Calculated properties

Ta(HN(CH3)2)(N(CH3)2)4(NH2) adsorbed on N-terminated ε-TaN(10-11) by rev-vdW-DF2 -> shortest bond from adsorbate N to surface Ta 2.18 Å, longest Ta-N bond length within the adsorbate 2.42 Å, longest C-N bond length within the adsorbate 1.48 Å
Me2NH/Ta(110) (clean surface), not dissociated, surface concentration 0.81E14 cm-2 by rev-vdW-DF2 -> shortest bond from adsorbate N to surface Ta 2.34 Å